Simulation summary

When UBC [Cmcm] (+2.4% biaxial strain in the (001) plane) is calculated with r2SCAN+D3(BJ)+SOC, the calculated bandgap energy is 0.00 eV. We ran r²SCAN on rhombohedral MgZn4Se4Te [R3m, No. 160] (constrained to the CdZn4Se4Te lattice) and found that its calculated bandgap energy is 0.85 eV. When cubic FeTi2S4 [Fd-3m, No. 227] is calculated with optB86b-vdW (remark: not the ground state), the atomic volume is 17.7 Å3/atom. We ran BLYP on orthorhombic InAl3N2P2 [Cmm2, No. 35] (remark: doubtful: it includes the strain energy of another functional's geometry) and found that its E_f is -0.69 eV per atom. When tetragonal LiHg2TlTe4 [I-42m, No. 121] is calculated with HSE, the calculated bandgap energy is 0.77 eV. When monoclinic ordered In0.625Ga0.375N [C2/m, No. 12] is calculated with GFN1-xTB (tight binding), the atomic volume is 13.0 Å3/atom. When Hf2Ir5Mn [Amm2] is calculated with PET-OMat-S (machine-learned potential), the E_f is -0.68 eV per atom. We ran GGA-PBEsol on cubic PuNi3 [Pm-3m, No. 221] and found that its crystallographic density Dx is 12.93 g cm⁻³, its nearest-neighbor distance averaged over all atoms is 2.672 Å, its unit-cell parameter a is 3.779 Å and its mean bond length between the Ni site and its 12 nearest neighbours is 2.672 Å. As measured, PuNi3 (PuNi3 type, rhombohedral, R-3m) has a density of 11.8 g/cm³ (X-ray). When Hg7Cu [Cmmm] is calculated with r²SCAN, the average DOS within approximately ±0.2 eV of the Fermi level is 0.328 states/eV per atom. We ran r2SCAN+rVV10 on InTeCl [C2/m] and found that its mean bond length between the In site and its 6 nearest neighbours is 2.952 Å. We ran GGA-PBEsol on rutile GeO2 [P42/mnm] (-0.5% uniaxial strain along [100]) and found that its E_strain is 0.169 meV/atom and its applied uniaxial stress (σ > 0 for tension) is -0.910 GPa. We ran PET-OMAD-S (machine-learned potential) on tetragonal Ta8Hg [I4/mmm, No. 139] and found that its B0 is 183 GPa.